First-principles data

| Crystal | Case | Functional | Remark | Result |
|---|---|---|---|---|
| amorphous HfO2 film surface with an areal OH density of 6.7/nm² | reaction O-H* + Ru(EtCp)2 → O-Ru(EtCp)* + EtCpH (Ru(EtCp)2 = bis(ethylcyclopentadienyl)ruthenium) at a full inhibitor layer of acetylacetone (enol) (bound by Hacac + OH* → C5H7O2* + H2O; 3.3 per nm²), less one molecule per cell,, 1.19 nm² supercell | rev-vdW-DF2//r2SCAN+rVV10 | not checked against measurements; a higher saddle may lie on the way; from a constrained structure, not a true saddle; one patch of a glass that a learned potential made | transition-state energy (relative to the separated reactants) 2.48 eV; shift of the transition-state energy by the inhibitor (inhibited less uninhibited surface, each at its best site) 1.66 eV |
| amorphous Ta2O5 with 4.7 OH per nm² | reaction O-H* + Ru(tmm)(CO)3 → O-Ru(CO)3(tmm·H)* (Ru(tmm)(CO)3 = tricarbonyl(trimethylenemethane)ruthenium) at a full inhibitor layer of acetylacetone (enol) (bound by Hacac + OH* → C5H7O2* + H2O; 3.1 per nm²), less one molecule per cell,, 1.27 nm² cell | HSE06-D3(BJ)//r2SCAN+rVV10 | not checked against measurements; one patch of a glass that a learned potential made; the slab has a lower form | transition-state energy (relative to the separated reactants) 0.31 eV; activation barrier (from the adsorbed state) 1.27 eV; shift of the transition-state energy by the inhibitor (inhibited less uninhibited surface, each at its best site) 0.18 eV; reaction energy (from the separated reactants to the adsorbed products) -0.62 eV |